Computed values

Crystal; Case; Functional; Remark; Binding energy of the Ti 2p3/2 photoemission line (zero at the Fermi level, calibrated using one measured line) [eV]
clean TiN(100); "surface Ti atom (bonded to 5 N, and to N of the adsorbate; level with the adsorbate-free surface's top heavy atom; one of 2 alike) beside the adsorbed product of the step HfCp(NMe2)3 → Hf(C5H5)(NMe2)2* + NMe2*, adsorbed at an areal density of 0.86/nm²"; PBEsol ΔSCF on r2SCAN+rVV10 geometries; "its lab check passed, but had no case like this; the program warned about the relaxation's electronic state; its calibration, in a metal, may not carry over; the product may have lower forms"; 454.73